Calculated properties

With r²SCAN+U, we obtain for MgLa2O4 (I4/m, #87) a theoretical lowest direct bandgap of 2.87 eV.

Calculations on Sn2InCsTe6 (P1, #1) with HSE06 yield a theoretical bandgap of 1.48 eV.

With r²SCAN+rVV10, we obtain for K2Te3 (dipotassium tritelluride) (Imma, #74) (remark: the crystal is unstable) a −ΔE_rxn for O2 uptake of 4.42 eV per molecule.

With r2SCAN, we obtain for AlBaRbF6 (F-43m, #216) an ε_∞ (r2SCAN) of 2.19.

With HSEsol, we obtain for Cs2PtSb2 (Cmcm) a theoretical lowest direct bandgap of 1.43 eV, a calculated density of 6.14 g/cm^3 and a decomposition energy ΔE_d (compound minus competing phases) of -45 meV/atom.

With PBE, we obtain for Al2ZnNi3 (P-3m1, #164) a heat of formation of -0.52 eV per atom.

With r²SCAN+rVV10, we obtain for BiYTeS2 (P3m1, #156) a calculated density of 5.75 g/cm^3 and an E_coh per atom of 4.43 eV per atom.

Calculations on LiMnO5S (Cc, #9) with r2SCAN yield a net magnetic moment μ of 0.00 μ_B/atom.